Relaxed structures from a DFT study of an adlayer of SiF on Ir(100)

They can include metastable forms and reference structures, such as a clean host or a free molecule. Learned potentials proposed many of the starting structures, and made any amorphous part.

A slab (F16Ir80Si16), relaxed in rev-vdW-DF2 with the first 48 atoms held:
112
Lattice="10.9144 0 0 0 10.9144 0 0 0 25" pbc="T T F"
Ir 0 0 6
Ir 2.729 0 6
Ir 5.457 0 6
Ir 8.186 0 6
Ir 0 2.729 6
Ir 2.729 2.729 6
Ir 5.457 2.729 6
Ir 8.186 2.729 6
Ir 0 5.457 6
Ir 2.729 5.457 6
Ir 5.457 5.457 6
Ir 8.186 5.457 6
Ir 0 8.186 6
Ir 2.729 8.186 6
Ir 5.457 8.186 6
Ir 8.186 8.186 6
Ir 1.364 1.364 7.929
Ir 4.093 1.364 7.929
Ir 6.822 1.364 7.929
Ir 9.55 1.364 7.929
Ir 1.364 4.093 7.929
Ir 4.093 4.093 7.929
Ir 6.822 4.093 7.929
Ir 9.55 4.093 7.929
Ir 1.364 6.822 7.929
Ir 4.093 6.822 7.929
Ir 6.822 6.822 7.929
Ir 9.55 6.822 7.929
Ir 1.364 9.55 7.929
Ir 4.093 9.55 7.929
Ir 6.822 9.55 7.929
Ir 9.55 9.55 7.929
Ir 0 0 9.859
Ir 2.729 0 9.859
Ir 5.457 0 9.859
Ir 8.186 0 9.859
Ir 0 2.729 9.859
Ir 2.729 2.729 9.859
Ir 5.457 2.729 9.859
Ir 8.186 2.729 9.859
Ir 0 5.457 9.859
Ir 2.729 5.457 9.859
Ir 5.457 5.457 9.859
Ir 8.186 5.457 9.859
Ir 0 8.186 9.859
Ir 2.729 8.186 9.859
Ir 5.457 8.186 9.859
Ir 8.186 8.186 9.859
Ir 1.364 1.366 11.751
Ir 4.093 1.366 11.751
Ir 6.822 1.366 11.75
Ir 9.55 1.366 11.751
Ir 1.364 4.095 11.751
Ir 4.093 4.095 11.751
Ir 6.821 4.095 11.751
Ir 9.55 4.095 11.751
Ir 1.364 6.823 11.751
Ir 4.093 6.823 11.751
Ir 6.822 6.823 11.751
Ir 9.55 6.823 11.751
Ir 1.364 9.552 11.751
Ir 4.093 9.552 11.751
Ir 6.822 9.552 11.751
Ir 9.55 9.552 11.751
Ir 0 0.002 13.904
Ir 2.729 0.002 13.904
Ir 5.457 0.002 13.904
Ir 8.186 0.002 13.904
Ir 0 2.73 13.904
Ir 2.729 2.73 13.904
Ir 5.457 2.73 13.904
Ir 8.185 2.73 13.904
Ir 0 5.459 13.904
Ir 2.729 5.459 13.904
Ir 5.457 5.459 13.904
Ir 8.186 5.459 13.904
Ir 0 8.188 13.904
Ir 2.729 8.187 13.904
Ir 5.457 8.187 13.904
Ir 8.185 8.187 13.904
Si 1.365 1.367 15.253
Si 4.093 1.367 15.253
Si 6.822 1.367 15.254
Si 9.55 1.366 15.254
Si 1.365 4.095 15.253
Si 4.094 4.095 15.253
Si 6.822 4.095 15.254
Si 9.55 4.095 15.253
Si 1.364 6.824 15.253
Si 4.093 6.824 15.253
Si 6.821 6.824 15.253
Si 9.55 6.824 15.253
Si 1.364 9.552 15.253
Si 4.093 9.552 15.253
Si 6.821 9.553 15.254
Si 9.55 9.552 15.253
F 1.367 1.366 16.846
F 4.095 1.366 16.846
F 6.823 1.366 16.846
F 9.552 1.366 16.846
F 1.366 4.095 16.846
F 4.095 4.095 16.846
F 6.824 4.095 16.847
F 9.552 4.095 16.846
F 1.366 6.823 16.846
F 4.095 6.823 16.846
F 6.823 6.823 16.846
F 9.552 6.823 16.846
F 1.366 9.552 16.846
F 4.094 9.552 16.846
F 6.823 9.552 16.846
F 9.552 9.551 16.846

A slab (F16Ir80Si16), relaxed in rev-vdW-DF2 with the first 48 atoms held:
112
Lattice="10.9144 0 0 0 10.9144 0 0 0 25" pbc="T T F"
Ir 0 0 6
Ir 2.729 0 6
Ir 5.457 0 6
Ir 8.186 0 6
Ir 0 2.729 6
Ir 2.729 2.729 6
Ir 5.457 2.729 6
Ir 8.186 2.729 6
Ir 0 5.457 6
Ir 2.729 5.457 6
Ir 5.457 5.457 6
Ir 8.186 5.457 6
Ir 0 8.186 6
Ir 2.729 8.186 6
Ir 5.457 8.186 6
Ir 8.186 8.186 6
Ir 1.364 1.364 7.929
Ir 4.093 1.364 7.929
Ir 6.822 1.364 7.929
Ir 9.55 1.364 7.929
Ir 1.364 4.093 7.929
Ir 4.093 4.093 7.929
Ir 6.822 4.093 7.929
Ir 9.55 4.093 7.929
Ir 1.364 6.822 7.929
Ir 4.093 6.822 7.929
Ir 6.822 6.822 7.929
Ir 9.55 6.822 7.929
Ir 1.364 9.55 7.929
Ir 4.093 9.55 7.929
Ir 6.822 9.55 7.929
Ir 9.55 9.55 7.929
Ir 0 0 9.859
Ir 2.729 0 9.859
Ir 5.457 0 9.859
Ir 8.186 0 9.859
Ir 0 2.729 9.859
Ir 2.729 2.729 9.859
Ir 5.457 2.729 9.859
Ir 8.186 2.729 9.859
Ir 0 5.457 9.859
Ir 2.729 5.457 9.859
Ir 5.457 5.457 9.859
Ir 8.186 5.457 9.859
Ir 0 8.186 9.859
Ir 2.729 8.186 9.859
Ir 5.457 8.186 9.859
Ir 8.186 8.186 9.859
Ir 1.344 1.375 11.744
Ir 6.801 1.375 11.744
Ir 4.094 9.54 11.744
Ir 9.551 9.54 11.744
Ir 4.094 1.362 11.761
Ir 9.551 1.362 11.761
Ir 1.376 4.106 11.8
Ir 4.101 4.104 11.798
Ir 6.833 4.106 11.8
Ir 9.559 4.104 11.798
Ir 1.371 6.81 11.771
Ir 4.094 6.807 11.772
Ir 6.829 6.809 11.771
Ir 9.551 6.807 11.772
Ir 1.368 9.548 11.753
Ir 6.825 9.548 11.752
Ir 2.708 2.689 13.613
Ir 8.165 2.689 13.613
Ir 5.454 0.016 13.741
Ir 10.911 0.016 13.741
Ir 2.75 0.024 13.812
Ir 8.207 0.024 13.813
Ir 0.039 5.432 13.805
Ir 5.497 5.432 13.806
Ir 2.77 8.17 13.848
Ir 8.227 8.17 13.848
Ir 0.007 8.191 13.88
Ir 5.464 8.191 13.88
Ir 5.393 2.747 13.992
Ir 10.849 2.747 13.992
Ir 2.796 5.281 14.115
Ir 8.253 5.281 14.115
Si 1.348 1.381 15.152
Si 6.805 1.38 15.153
Si 1.406 6.793 15.179
Si 4.135 6.771 15.234
Si 6.863 6.793 15.179
Si 9.592 6.771 15.234
Si 1.385 9.591 15.164
Si 6.842 9.591 15.164
Si 4.116 9.7 15.216
Si 9.573 9.7 15.216
Si 3.842 2.433 15.692
Si 9.3 2.431 15.691
Si 0.569 4.152 15.75
Si 6.026 4.152 15.751
Si 2.712 4.255 16.409
Si 8.17 4.254 16.409
F 1.385 1.349 16.761
F 4.118 1.311 16.807
F 9.576 1.311 16.808
F 6.84 1.352 16.761
F 1.35 6.902 16.775
F 6.808 6.902 16.774
F 4.178 6.96 16.813
F 9.634 6.959 16.813
F 1.379 9.592 16.756
F 4.111 9.61 16.8
F 6.836 9.589 16.755
F 9.569 9.609 16.8
F 5.19 4.428 17.13
F 10.647 4.428 17.128
F 2.808 4.942 17.85
F 8.265 4.941 17.851

A slab (F17Ir80Si17), relaxed in rev-vdW-DF2 with the first 48 atoms held:
114
Lattice="10.9144 0 0 0 10.9144 0 0 0 25" pbc="T T F"
Ir 0 0 6
Ir 2.729 0 6
Ir 5.457 0 6
Ir 8.186 0 6
Ir 0 2.729 6
Ir 2.729 2.729 6
Ir 5.457 2.729 6
Ir 8.186 2.729 6
Ir 0 5.457 6
Ir 2.729 5.457 6
Ir 5.457 5.457 6
Ir 8.186 5.457 6
Ir 0 8.186 6
Ir 2.729 8.186 6
Ir 5.457 8.186 6
Ir 8.186 8.186 6
Ir 1.364 1.364 7.929
Ir 4.093 1.364 7.929
Ir 6.822 1.364 7.929
Ir 9.55 1.364 7.929
Ir 1.364 4.093 7.929
Ir 4.093 4.093 7.929
Ir 6.822 4.093 7.929
Ir 9.55 4.093 7.929
Ir 1.364 6.822 7.929
Ir 4.093 6.822 7.929
Ir 6.822 6.822 7.929
Ir 9.55 6.822 7.929
Ir 1.364 9.55 7.929
Ir 4.093 9.55 7.929
Ir 6.822 9.55 7.929
Ir 9.55 9.55 7.929
Ir 0 0 9.859
Ir 2.729 0 9.859
Ir 5.457 0 9.859
Ir 8.186 0 9.859
Ir 0 2.729 9.859
Ir 2.729 2.729 9.859
Ir 5.457 2.729 9.859
Ir 8.186 2.729 9.859
Ir 0 5.457 9.859
Ir 2.729 5.457 9.859
Ir 5.457 5.457 9.859
Ir 8.186 5.457 9.859
Ir 0 8.186 9.859
Ir 2.729 8.186 9.859
Ir 5.457 8.186 9.859
Ir 8.186 8.186 9.859
Ir 6.817 1.378 11.747
Ir 9.543 1.363 11.729
Ir 6.817 4.08 11.746
Ir 9.543 4.094 11.729
Ir 6.821 6.816 11.737
Ir 9.557 6.819 11.735
Ir 6.821 9.556 11.737
Ir 9.557 9.552 11.735
Ir 1.379 1.351 11.758
Ir 4.104 1.369 11.811
Ir 1.38 4.106 11.758
Ir 4.103 4.088 11.812
Ir 1.378 6.817 11.753
Ir 4.074 6.81 11.763
Ir 1.378 9.555 11.754
Ir 4.074 9.561 11.763
Ir 2.704 2.728 13.725
Ir 5.455 0.014 13.787
Ir 10.774 2.728 13.801
Ir 5.456 5.442 13.786
Ir 5.516 8.186 13.83
Ir 8.185 0.011 13.852
Ir 8.057 2.728 13.914
Ir 8.186 5.445 13.852
Ir 0.018 5.459 13.87
Ir 0.039 8.186 13.867
Ir 2.795 8.186 13.922
Ir 8.23 8.186 13.851
Ir 0.018 10.912 13.871
Ir 2.817 0.077 14.244
Ir 5.25 2.729 14.197
Ir 2.817 5.379 14.241
Si 1.274 1.493 15.118
Si 1.276 3.964 15.117
Si 6.705 1.319 15.245
Si 9.477 1.36 15.214
Si 6.705 4.138 15.245
Si 9.477 4.096 15.215
Si 1.37 6.847 15.245
Si 4.247 6.842 15.238
Si 6.854 6.802 15.178
Si 9.564 6.812 15.211
Si 1.369 9.523 15.247
Si 4.247 9.528 15.242
Si 6.854 9.57 15.179
Si 9.563 9.559 15.211
Si 4.427 2.728 16.416
Si 3.251 0.785 16.606
Si 3.253 4.675 16.605
F 6.915 1.188 16.827
F 1.308 1.446 16.807
F 9.582 1.373 16.806
F 1.31 4.011 16.806
F 9.583 4.084 16.806
F 6.914 4.27 16.826
F 9.558 6.82 16.803
F 1.3 6.861 16.846
F 4.345 6.929 16.849
F 6.905 6.869 16.77
F 1.298 9.507 16.848
F 6.904 9.502 16.771
F 9.556 9.552 16.804
F 4.343 9.434 16.851
F 5.199 2.729 17.848
F 3.039 0.229 18.082
F 3.038 5.225 18.083

A slab (F17Ir80Si17), relaxed in rev-vdW-DF2 with the first 48 atoms held:
114
Lattice="10.9144 0 0 0 10.9144 0 0 0 25" pbc="T T F"
Ir 0 0 6
Ir 2.729 0 6
Ir 5.457 0 6
Ir 8.186 0 6
Ir 0 2.729 6
Ir 2.729 2.729 6
Ir 5.457 2.729 6
Ir 8.186 2.729 6
Ir 0 5.457 6
Ir 2.729 5.457 6
Ir 5.457 5.457 6
Ir 8.186 5.457 6
Ir 0 8.186 6
Ir 2.729 8.186 6
Ir 5.457 8.186 6
Ir 8.186 8.186 6
Ir 1.364 1.364 7.929
Ir 4.093 1.364 7.929
Ir 6.822 1.364 7.929
Ir 9.55 1.364 7.929
Ir 1.364 4.093 7.929
Ir 4.093 4.093 7.929
Ir 6.822 4.093 7.929
Ir 9.55 4.093 7.929
Ir 1.364 6.822 7.929
Ir 4.093 6.822 7.929
Ir 6.822 6.822 7.929
Ir 9.55 6.822 7.929
Ir 1.364 9.55 7.929
Ir 4.093 9.55 7.929
Ir 6.822 9.55 7.929
Ir 9.55 9.55 7.929
Ir 0 0 9.859
Ir 2.729 0 9.859
Ir 5.457 0 9.859
Ir 8.186 0 9.859
Ir 0 2.729 9.859
Ir 2.729 2.729 9.859
Ir 5.457 2.729 9.859
Ir 8.186 2.729 9.859
Ir 0 5.457 9.859
Ir 2.729 5.457 9.859
Ir 5.457 5.457 9.859
Ir 8.186 5.457 9.859
Ir 0 8.186 9.859
Ir 2.729 8.186 9.859
Ir 5.457 8.186 9.859
Ir 8.186 8.186 9.859
Ir 9.537 4.097 11.743
Ir 1.365 6.825 11.74
Ir 6.827 6.796 11.74
Ir 9.551 6.819 11.74
Ir 4.075 9.574 11.746
Ir 6.819 9.557 11.742
Ir 9.555 9.554 11.741
Ir 1.382 1.348 11.77
Ir 4.108 1.371 11.815
Ir 6.813 1.377 11.758
Ir 9.55 1.371 11.75
Ir 1.371 4.09 11.753
Ir 4.126 4.082 11.806
Ir 6.811 4.081 11.769
Ir 4.1 6.813 11.75
Ir 1.369 9.57 11.751
Ir 2.718 2.718 13.731
Ir 5.474 8.139 13.709
Ir 5.424 0.005 13.802
Ir 8.185 0.01 13.834
Ir 10.835 2.756 13.838
Ir 2.778 5.514 13.815
Ir 2.736 8.229 13.759
Ir 0.045 0.036 13.909
Ir 8.064 2.729 13.923
Ir 5.391 5.435 13.939
Ir 8.142 5.445 13.894
Ir 10.892 5.481 13.878
Ir 8.192 8.172 13.867
Ir 10.908 8.2 13.866
Ir 2.818 0.074 14.366
Ir 5.221 2.701 14.361
Si 1.454 4.105 15.035
Si 6.787 9.543 15.129
Si 9.5 1.374 15.212
Si 1.319 1.551 15.242
Si 9.514 4.097 15.227
Si 6.734 6.84 15.193
Si 9.532 6.82 15.235
Si 1.445 6.851 15.153
Si 4.212 9.307 15.157
Si 1.343 9.493 15.247
Si 9.54 9.579 15.207
Si 6.739 1.273 15.255
Si 6.733 4.116 15.308
Si 4.037 5.796 15.783
Si 4.474 2.433 16.591
Si 3.425 0.406 16.684
F 4.13 7.144 16.71
F 6.824 9.462 16.728
F 6.97 1.095 16.833
F 9.533 1.375 16.806
F 9.663 4.092 16.818
F 1.512 4.196 16.829
F 1.417 6.779 16.762
F 9.557 6.839 16.828
F 6.787 6.882 16.79
F 1.263 9.373 16.844
F 9.505 9.564 16.801
F 1.177 1.664 16.855
F 6.968 4.267 16.885
F 4.288 9.669 16.868
Si 3.258 4.244 17.331
F 5.371 2.606 17.955
F 2.753 0.137 18.107
F 3.023 4.583 18.863
